Crystal	Space group	Case	Functional	Remark	Work function φ [eV]
(001) cubic Pd<sub>2</sub>Mo<sub>3</sub>N surface	#213	5.1 Å film	HSE06	-	4.27
(001) monoclinic Al<sub>2</sub>Zn<sub>4</sub>Sc<sub>3</sub> surface	#12	14.5 Å film	LDA	-	3.39
MnYSiN	-	(100) surface slab, about 7 Å thick (on the ordered crystal's own axes)	HISS	doubtful: this k-mesh is coarse for a metal	3.77
TiV2Ir	Ama2	(110) surface, 9.8 Å film	GGA-PBEsol	-	4.12
Sn4SSe7	-	Bi substituting for Se (site 7 of 7) in a sheet, 1 in 21	GGA-PBEsol	doubtful	5.50
(110) orthorhombic SnCu<sub>2</sub>Sc<sub>2</sub> surface	#65	11.9 Å film	rMS-RPBEl	-	3.17
(0001) rhombohedral Al<sub>2</sub>Zn<sub>2</sub>Pd<sub>3</sub> surface	#166	13.6 Å film	WC	-	3.84
NiIr<sub>2</sub>Ge<sub>4</sub>	-	(001) surface slab, about 11 Å thick (on the ordered crystal's own axes), with Pt for the outermost Ir	HSE06	-	4.85